NbPt (P4/mmm) was studied in WC, where its density of states within about 0.2 eV of the Fermi energy equals 0.586 states/eV per atom and its average band velocity magnitude at EF equals 6.246 10⁵ m/s.